Crystal  System  Method  Remark  Result
the aqueous cleavage of the Si-Cl bond of Si(OH)3-Cl by HF  3 further explicit waters, etchant at 1 mol/L, an alternative to the lowest path found, associative path  LC-ωPBE-D3(BJ)/SMD//B3LYP-D4  this method missed its lab check  ΔG‡ at 25 °C (maximum rise in G from the reactants or any prior minimum) 52.2 kJ mol⁻¹
reaction of the HF2⁻ ion with Si(GeH3)(OH)2-H (a cluster model of SiGe) in water that breaks the Si-H bond  3 additional explicit H₂O, etchant at 1 mol L⁻¹, associative reaction path  PBE0-D3(BJ)/SMD//B3LYP-D4  this method missed its lab check  ΔG‡ at 25 °C (maximum rise in G from the reactants or any prior minimum) 54.0 kJ mol⁻¹; common logarithm of the transition-state theory (TST) rate per bond per second in 1 molar etchant at 25 °C 3.3
Si–O bond cleavage in Si(OH)2F-OSiH3 (a cluster model of SiO2) by HF in aqueous solution  3 additional explicit H₂O, etchant at 1 mol L⁻¹, associative reaction path  ωB97M-V/SMD//B3LYP-D4  this method missed its lab check  ΔG‡ at 25 °C (maximum rise in G from the reactants or any prior minimum) 40.9 kJ mol⁻¹; common logarithm of the transition-state theory (TST) rate per bond per second in 1 molar etchant at 25 °C 5.6; Eyring log(k2/M⁻¹ s⁻¹) per bond at 25 °C and infinite dilution 5.6
breaking of the Si-Si dimer bond of SiH-Si by OH⁻ in aqueous solution (silicon modeled as a nine-atom Si(100) cage, terminated with H)  with 3 extra explicit water molecules and 1 M etchant, via a direct route with no adduct, other than the lowest route identified  r2SCAN-D4/SMD//B3LYP-D4  this method missed its lab check  ΔG‡ at 25 °C (maximum rise in G from the reactants or any prior minimum) 56.9 kJ mol⁻¹
Ge-Si bond oxidation in an aqueous medium with HO2⁻ as the oxidant (SiGe represented by a GeH(GeH3)2-SiH3 cluster)  1 M etchant, +3 explicit H2O, multi-step oxidation  LC-ωPBE-D3(BJ)/SMD//B3LYP-D4  this method missed its lab check; ωB97M-V's barriers for Ge and SiGe are far above those from measured etch rates  ΔG‡ at 25 °C (maximum rise in G from the reactants or any prior minimum) 90.9 kJ mol⁻¹; common logarithm of the transition-state theory (TST) rate per bond per second in 1 molar etchant at 25 °C -3.1
H3PO4-induced Si–O bond scission in Si(CH3)3–OH (low-k OSG cluster model) in water  3 additional explicit water molecules, 1 M etchant, direct pathway without adduct formation  PBE0-D3(BJ)/SMD//B3LYP-D4  this method missed its lab check; a structure keeps a stray imaginary mode  ΔG‡ at 25 °C (maximum rise in G from the reactants or any prior minimum) 92.9 kJ mol⁻¹; common logarithm of the transition-state theory (TST) rate per bond per second in 1 molar etchant at 25 °C -3.5
Si–Si hydrolysis of SiH(SiH3)(OH)-SiH3 (silicon cluster model, aqueous, H3PO4-assisted)  3 additional explicit H₂O, etchant at 1 mol L⁻¹, associative reaction path  DLPNO-CCSD(T)/CBS//B3LYP-D4 plus ωB97M-V/SMD solvation  this method missed its lab check  ΔG‡ at 25 °C (maximum rise in G from the reactants or any prior minimum) 124.7 kJ mol⁻¹; common logarithm of the transition-state theory (TST) rate per bond per second in 1 molar etchant at 25 °C -9.1
Si–O scission by 2 HF(aq) in the Si(OSiH3)2F-OSiH3 cluster representing SiO2  3 additional explicit water molecules, 1 M preassociated etchant, alternative associative pathway, not the lowest path found  ωB97M-V/C-PCM//B3LYP-D4  this method missed its lab check  ΔG‡ at 25 °C (maximum rise in G from the reactants or any prior minimum) 75.1 kJ mol⁻¹
aqueous cleavage of the Si-N bond of Si(NH2)3-NHSiH3 (a cluster model of silicon nitride) by water (helped by acetic acid)  3 additional explicit H₂O, etchant at 1 mol L⁻¹, associative reaction path  PBE0-D3(BJ)/SMD//B3LYP-D4  this method missed its lab check; ωB97M-V's Si-N barriers are far below those from measured etch rates  ΔG‡ at 25 °C (maximum rise in G from the reactants or any prior minimum) 29.7 kJ mol⁻¹; common logarithm of the transition-state theory (TST) rate per bond per second in 1 molar etchant at 25 °C 7.6
the aqueous oxidation of the Si-Ge bond of Si(SiH3)2(OH)-GeH3 (a cluster model of SiGe) by HO2⁻  3 further explicit waters, etchant at 1 mol/L, multistep oxidation  PBE0-D3(BJ)/SMD//B3LYP-D4  this method missed its lab check; ωB97M-V's barriers for Ge and SiGe are far above those from measured etch rates  ΔG‡ at 25 °C (maximum rise in G from the reactants or any prior minimum) 25.3 kJ mol⁻¹; common logarithm of the transition-state theory (TST) rate per bond per second in 1 molar etchant at 25 °C 8.4
cleavage of the Ge–Si bond by aqueous OH⁻ in the Ge(OH)2F-SiH3 cluster model of SiGe  3 additional explicit H₂O, etchant at 1 mol L⁻¹, associative reaction path  LC-ωPBE-D3(BJ)/SMD//B3LYP-D4  this method missed its lab check; ωB97M-V's barriers for Ge and SiGe are far above those from measured etch rates  ΔG‡ at 25 °C (maximum rise in G from the reactants or any prior minimum) 124.2 kJ mol⁻¹; common logarithm of the transition-state theory (TST) rate per bond per second in 1 molar etchant at 25 °C -9.0
the aqueous oxidation of the Si-Si bond of SiH2-SiH2 in the ring SiH2(SiH2)4 (a cluster model of amorphous silicon) by HO2⁻  3 further explicit waters, etchant at 1 mol/L, an alternative to the lowest path found, multistep oxidation  ωB97M-V/C-PCM//B3LYP-D4  this method missed its lab check  ΔG‡ at 25 °C (maximum rise in G from the reactants or any prior minimum) 46.1 kJ mol⁻¹
aqueous cleavage of the Ge-Ge bond of GeH3-GeH3 (a cluster model of germanium) by water  in neat water with 3 additional explicit waters, direct route without adduct formation  LC-ωPBE-D3(BJ)/SMD//B3LYP-D4  this method missed its lab check; rough, as its top isn't a saddle; ωB97M-V's barriers for Ge and SiGe are far above those from measured etch rates  ΔG‡ at 25 °C (maximum rise in G from the reactants or any prior minimum) 182.2 kJ mol⁻¹; log10 of the reaction rate per bond in 1/s from the Eyring equation for pure water at 25 °C -19.1
Ge-Si bond oxidation in an aqueous medium with HO2⁻ as the oxidant (SiGe represented by a Ge(SiH3)(OH)2-SiH3 cluster)  3 further explicit waters, etchant at 1 mol/L, a second alternative to the lowest path found, multistep oxidation  ωB97M-V/C-PCM//B3LYP-D4  this method missed its lab check; rough, as a constrained structure stands in for a saddle; ωB97M-V's barriers for Ge and SiGe are far above those from measured etch rates  ΔG‡ at 25 °C (maximum rise in G from the reactants or any prior minimum) 19.9 kJ mol⁻¹
the aqueous oxidation of the Si-Si bond of SiH(SiH3)2-SiH3 (a cluster model of silicon) by H2O2 with HF  3 further explicit waters, etchant at 1 mol/L, its parts already together, an alternative to the lowest path found, one-step oxidation  ωB97M-V/SMD//B3LYP-D4  this method missed its lab check  ΔG‡ at 25 °C (maximum rise in G from the reactants or any prior minimum) 130.8 kJ mol⁻¹
the aqueous cleavage of the Si-O bond of Si(OH)2F-OSi(OH)3 (a cluster model of SiO2) by HF with H3O⁺  3 further explicit waters, etchant at 1 mol/L, its parts already together, associative path  DLPNO-CCSD(T)/CBS//B3LYP-D4 plus ωB97M-V/SMD solvation  this method missed its lab check  ΔG‡ at 25 °C (maximum rise in G from the reactants or any prior minimum) 47.9 kJ mol⁻¹; log10 of the pseudo-first-order Eyring rate constant per bond in s⁻¹ at 25 °C and 1 mol/L preassociated etchant 4.4
aqueous cleavage of the B-N bond of B(OH)2-NHBH2 (a cluster model of boron nitride) by water (helped by H3PO4)  3 additional explicit water molecules, 1 M etchant, associative pathway, not the lowest path found  PBE0-D3(BJ)/SMD//B3LYP-D4  this method missed its lab check  ΔG‡ at 25 °C (maximum rise in G from the reactants or any prior minimum) 79.4 kJ mol⁻¹
aqueous cleavage of the Ge-Si bond of Ge(OSiH3)3-SiH3 (a cluster model of SiGe under its native oxide) by water  in neat water with 3 additional explicit waters, direct route without adduct formation  ωB97M-V/C-PCM//B3LYP-D4  this method missed its lab check; ωB97M-V's barriers for Ge and SiGe are far above those from measured etch rates  ΔG‡ at 25 °C (maximum rise in G from the reactants or any prior minimum) 192.7 kJ mol⁻¹; log10 of the reaction rate per bond in 1/s from the Eyring equation for pure water at 25 °C -21.0
aqueous cleavage of the Si-O bond of C8H24O4Si4 (SMILES C[Si]1(C)O[Si](C)(C)O[Si:1](C)(C)[O:2][Si](C)(C)O1, between its mapped atoms) by OH⁻  3 additional explicit H₂O, etchant at 1 mol L⁻¹, associative reaction path  LC-ωPBE-D3(BJ)/SMD//B3LYP-D4  this method missed its lab check  ΔG‡ at 25 °C (maximum rise in G from the reactants or any prior minimum) 95.4 kJ mol⁻¹; common logarithm of the transition-state theory (TST) rate per bond per second in 1 molar etchant at 25 °C -3.9
H3O⁺-promoted acid hydrolysis of the Si-F bond of the halogen-etched Si model cluster SiH(SiH3)2-F in water  with 3 extra explicit water molecules and 1 M etchant, via a direct route with no adduct, other than the lowest route identified  PBE0-D3(BJ)/SMD//B3LYP-D4  this method missed its lab check; rough, as a constrained structure stands in for a saddle; probably too high, as the hydronium must stay beside the bond  ΔG‡ at 25 °C (maximum rise in G from the reactants or any prior minimum) 94.5 kJ mol⁻¹
breaking of the boron–oxygen bond of B(OH)2–OSi(OH)3, a molecular model of borosilicate glass, by solvent water with the aid of H3PO4  3 additional explicit H₂O, etchant at 1 mol L⁻¹, associative reaction path  LC-ωPBE-D3(BJ)/SMD//B3LYP-D4  this method missed its lab check  ΔG‡ at 25 °C (maximum rise in G from the reactants or any prior minimum) 53.2 kJ mol⁻¹; common logarithm of the transition-state theory (TST) rate per bond per second in 1 molar etchant at 25 °C 3.5
aqueous cleavage of the Si-O bond of Si(OH)2-O in the ring Si(OH)2O(SiH2O)4 (a cluster model of SiO2) by HF with H3O⁺  3 additional explicit water molecules, 1 M preassociated etchant, alternative associative pathway, not the lowest path found  LC-ωPBE-D3(BJ)/SMD//B3LYP-D4  this method missed its lab check  ΔG‡ at 25 °C (maximum rise in G from the reactants or any prior minimum) 67.3 kJ mol⁻¹
Si–Si bond breaking by F⁻ attack on Si(SiH3)2(OH)-SiH3 in water (cluster model for Si)  2 additional explicit H₂O, etchant at 1 mol L⁻¹, associative reaction path  LC-ωPBE-D3(BJ)/SMD//B3LYP-D4  this method missed its lab check  ΔG‡ at 25 °C (maximum rise in G from the reactants or any prior minimum) 67.5 kJ mol⁻¹; common logarithm of the transition-state theory (TST) rate per bond per second in 1 molar etchant at 25 °C 1.0
aqueous oxidation of the Si-H bond of Si(BH3⁻)(SiH3)(OH)-H (a cluster model of silicon with boron) by HO2⁻  1 M etchant, +3 explicit H2O, multi-step oxidation  PBE0-D3(BJ)/SMD//B3LYP-D4  this method missed its lab check; continuum solvation is poor at so high a charge  ΔG‡ at 25 °C (maximum rise in G from the reactants or any prior minimum) 84.5 kJ mol⁻¹; common logarithm of the transition-state theory (TST) rate per bond per second in 1 molar etchant at 25 °C -2.0
aqueous cleavage of the Si-F bond of Si(SiH3)3-F (a cluster model of silicon after a halogen's etch) by water (helped by F⁻)  with 3 extra explicit water molecules and 1 M etchant, via a direct route with no adduct, other than the lowest route identified  ωB97M-V/C-PCM//B3LYP-D4  this method missed its lab check  ΔG‡ at 25 °C (maximum rise in G from the reactants or any prior minimum) 60.8 kJ mol⁻¹
Si–N bond scission by H3PO4 in water for the SiH2(NH2)–NHSiH3 cluster model of H-rich SiN_x or polysilazane  3 additional explicit water molecules, 1 M etchant, associative pathway, not the lowest path found  PBE0-D3(BJ)/SMD//B3LYP-D4  this method missed its lab check; ωB97M-V's Si-N barriers are far below those from measured etch rates  ΔG‡ at 25 °C (maximum rise in G from the reactants or any prior minimum) 32.4 kJ mol⁻¹
neutral Si–O bond hydrolysis in SiF3–OSi(OH)F2 (SiO2 cluster model) in water  microsolvated by 3 additional waters, in pure water, associative channel, not the lowest located  r2SCAN-D4/SMD//B3LYP-D4  this method missed its lab check; rough, as a constrained structure stands in for a saddle  ΔG‡ at 25 °C (maximum rise in G from the reactants or any prior minimum) 30.5 kJ mol⁻¹
aluminum silicate model compound Si(OH)3-OAl(OH)2(H2O) undergoing H3PO4-facilitated Si–O hydrolysis in water  3 additional explicit water molecules, 1 M etchant, associative pathway, not the lowest path found  PBE0-D3(BJ)/SMD//B3LYP-D4  this method missed its lab check; the metal has fewer neighbors than in many solids, so may react far more easily than its film; the metal may hold too few waters; forms with a further bridge, which can be much lower, were left out  ΔG‡ at 25 °C (maximum rise in G from the reactants or any prior minimum) 84.3 kJ mol⁻¹
oxidation by aqueous H2O2 of the Ge–H bond in SiGe modeled as a GeH(SiH3)F–H cluster  1 M etchant, +3 explicit H2O, multi-step oxidation  r2SCAN-D4/SMD//B3LYP-D4  this method missed its lab check; ωB97M-V's barriers for Ge and SiGe are far above those from measured etch rates  ΔG‡ at 25 °C (maximum rise in G from the reactants or any prior minimum) 96.8 kJ mol⁻¹; common logarithm of the transition-state theory (TST) rate per bond per second in 1 molar etchant at 25 °C -4.2
Ga–N bond cleavage in Ga(OH)2(H2O)-NHGa(OH)2(H2O) (a cluster model of GaN) by HBr in aqueous solution  via initial addition of the incoming ligand to the metal, 1 M etchant as a preformed complex, 3 added explicit waters  LC-ωPBE-D3(BJ)/SMD//B3LYP-D4  this method missed its lab check; the metal has fewer neighbors than in many solids, so may react far more easily than its film; the metal may hold too few waters; ωB97M-V's barriers on metals are below measured ones; forms with a further bridge, which can be much lower, were left out  ΔG‡ at 25 °C (maximum rise in G from the reactants or any prior minimum) 65.2 kJ mol⁻¹; log10 of the pseudo-first-order Eyring rate constant per bond in s⁻¹ at 25 °C and 1 mol/L preassociated etchant 1.4
aqueous-phase Sn–O bond scission via O-attack of NH2OH on the SnO2 model cluster Sn(OH)3-OSn(OH)3  3 additional explicit H₂O, etchant at 1 mol L⁻¹, path starting with binding of the new group at the metal center  PBE0-D3(BJ)/SMD//B3LYP-D4  this method missed its lab check; the metal has fewer neighbors than in many solids, so may react far more easily than its film; the metal may hold too few waters; ωB97M-V's barriers on metals are below measured ones; forms with a further bridge, which can be much lower, were left out  ΔG‡ at 25 °C (maximum rise in G from the reactants or any prior minimum) 45.3 kJ mol⁻¹; common logarithm of the transition-state theory (TST) rate per bond per second in 1 molar etchant at 25 °C 4.9
the aqueous cleavage of the Si-N bond of Si(NH2)F2-N(SiH3)2 (a cluster model of silicon nitride) by H3PO4  3 further explicit waters, etchant at 1 mol/L, an alternative to the lowest path found, associative path  r2SCAN-D4/SMD//B3LYP-D4  this method missed its lab check; ωB97M-V's Si-N barriers are far below those from measured etch rates  ΔG‡ at 25 °C (maximum rise in G from the reactants or any prior minimum) 47.4 kJ mol⁻¹